B3LYP-D4/C-PCM with 12 explicit outer waters predicts that aqueous [WO2(C3H4O3)(OH)(H2O)]⁻ (octahedral, singlet, ligand bound by 1 alcohol O and 1 carboxyl O; ligand, in any protonation state: L-lactate) has a number of hydrogen bonds accepted from outer-sphere water molecules of 7.